With Boltzmann equation in PET-OMat, on a structure that the potential relaxed and DFT didn't, we obtain for tetragonal CdV4O9 in P4/n, tetragonal (temperature: 300) a coherence fraction κ_C/κ_L at 300 K (MLIP, BTE) of 16.48 %, a relative contribution of four-phonon processes to the scattering of heat-carrying modes at 300 K, from the Boltzmann transport equation with a machine-learned potential of 10.3 %, a phonon mean free path at which the normalized cumulative κ_L reaches 0.5 (BTE with an MLFF, T = 300 K) of 8.3 nm, a lattice thermal conductivity along the a axis at 300 K from the Boltzmann transport equation with a machine learning interatomic potential of 2.94 W/(m K), a κ_L along b at 300 K (BTE, MLIP) of 2.94 W/(m K) and a κ_L along c at 300 K (MLIP-BTE) of 1.83 W/(m K).